Computed values

At the DD-RSH-CAM level, a Co substitutional on In (Co_In) in monoclinic ordered In₀.₁₂₅Al₀.₈₇₅N (Cm) (an ordered alloy) (remark: this method missed its lab check on levels) shows a luminescence band width at 300 K for capture of an electron by the defect with charge 0 of 0.62 eV.